* MgCdP<sub>2</sub>O<sub>7</sub> [No. 5]: r2SCAN theoretical band gap 4.57 eV
* RhAsCl2 [P3m1]: r2SCAN+rVV10 shifted to the HSE06 gap refractive index perpendicular to the c axis at 589 nm 2.95, refractive index n<sub>c</sub> at 589 nm 2.63